DFT results

formula	space group	case	theory	remark	surface energy γ [J m⁻²]
zinc diarsenide	No. 33	(100)-oriented surface	DFT (r2SCAN)	-	0.4
LiLa3Y3Al3Te2Se12	No. 143	(10-12)-oriented surface	r2SCAN+rVV10	perhaps lowered by a distortion	0.7
Dy6BiO12	No. 148	(21-31)-oriented surface	DFT (r2SCAN)	-	1.0
Sm2SbSi6N11	No. 100	(111)-oriented surface	DFT (r2SCAN)	perhaps lowered by a distortion	1.5